First-principles data

Calculations on the transition state in the aqueous cleavage of the In-O bond of In(OH)2(H2O)-OZn(OH)(H2O)2 (a cluster model of an oxide of In, Ga, Zn or Sn, such as IGZO or ITO) by acid hydrolysis with H3O⁺ (3 further explicit waters, etchant at 1 mol/L, hydrolysis; at this point: In-O breaks and H transfer) with B3LYP-D4/C-PCM yield an In–O(leaving group) distance of 2.959 Å and an abs(ν_imag) of 112 cm^-1.
Calculations on the second transition state in the aqueous cleavage of the In-O bond of InCl2(H2O)-OIn(OH)2(H2O) (a cluster model of In2O3) by HF2⁻ (3 further explicit waters, etchant at 1 mol/L, a path on which the metal first binds the new group; at this point: In-F forms) with B3LYP-D4/C-PCM yield an In–O(leaving group) distance of 2.140 Å, an abs(ν_imag) of 81 cm^-1, an In-F distance (forming bond) of 3.010 Å and an angle of the bond being formed to the leaving-group bond of 78 degrees.